Calculated properties

Formula  Symmetry  System  Method  Calculated band gap [eV]
Pd4AuNiSn4  Pm  -  r²SCAN+rVV10  0.00
TiNiAgAl  #216  -  HSE06 hybrid DFT  0.00
K$_{2}$MnGeF$_{6}$  #148  biaxial ε$_{∥}$ = -1%, (0001) plane  PBEsol+DMFT  5.18
VCrMo2C2N2  P-3m1  -  optPBE-vdW  0.00
Ca$_{2}$Pd$_{2}$GaSn$_{3}$  #8  pressurized to 0.5 GPa  HSE12s  0.00
SrPd$_{2}$Si$_{2}$  #129  shear strain of +2.25% between the [001] and [110] directions  r²SCAN+D3(BJ)-ATM  0.00
Y5HfN6  C2/m  -  HSE12s  0.00
CaGa$_{2}$SSe$_{3}$  #1  -  PBE0  4.16